Computed values

Formula & System & Theory & Remark & Result \\
\hline
w-aluminum nitride & gallium-vacancy pair (Ga_{Al}–V_{N}), charge -2, spin 1/2, about Cs symmetry, nucleus: Al with 4 N at 1.88 to 1.91 Å, 3.32 Å from the atom with the most spin, mean of 2 alike & HSE06 hybrid DFT & - & ²⁷Al nuclear quadrupole coupling constant (NQCC) -3.08 MHz; asymmetry parameter η 0.71; spin density integrated over the atom's Voronoi cell 0.006 electrons; Ns↑ − Ns↓ in the atom's PAW sphere 0.002 electrons; p-projected spin magnetization within the atom's PAW sphere 0.002 electrons \\
α-aluminum oxide & yttrium-oxygen pair (Y_{Al}–O_{i}), charge -1, spin 1/2, about C1 symmetry, nucleus: Al with 6 O at 1.84 to 2.04 Å, 1.9 Å from the atom with the most spin & r²SCAN on HSE06 geometries & this charge is never the stable one & ²⁷Al nuclear quadrupole coupling constant (NQCC) 5.00 MHz; spin density integrated over the atom's Voronoi cell -0.005 electrons \\